DFT results

| crystal | symmetry | case | theory | V/N [Å³/atom] |
|---|---|---|---|---|
| Bi3SbIn4O12 | Pm | - | HSE06 | 13.6 |
| Zr3Ti3Ga2P | P-62m | - | PBEsol | 17.3 |
| MgCd2Zn3Se6 | P3m1 | - | PBEsol+D3(BJ) | 24.0 |
| In6NP4As | P3m1 | under 2 GPa | PBEsol | 23.4 |
| BaSeBr | Immm | -4.5% [010] uniaxial strain | PBEsol | 34.6 |
| NbZrTa2N4 | Pmm2 | - | PBEsol | 10.7 |
| KAcPH | P4/nmm | - | HSE06 | 23.1 |
| LiB | P63/mmc | - | PBEsol+SOC | 10.6 |
| TiAlGe | P-62m | - | PBEsol | 15.5 |
| CaNi2P2 | I4/mmm | - | HSEsol | 13.6 |
| Zr3PbO8 | C222 | - | r2SCAN | 14.8 |
| CaAl4 | I4/mmm | - | PET-MAD-S 1.6 (machine-learned potential) | 21.0 |
| B2NAs | R3m | - | GFN1-xTB (tight binding) | 9.6 |
| SnGeSi4 | P3m1 | - | PET-OMAD-S (machine-learned potential) | 22.6 |
| LaAgZnAs2 | P3m1 | - | LDA | 21.4 |
| NiCo2Al3 | P4/mmm | - | WC | 11.5 |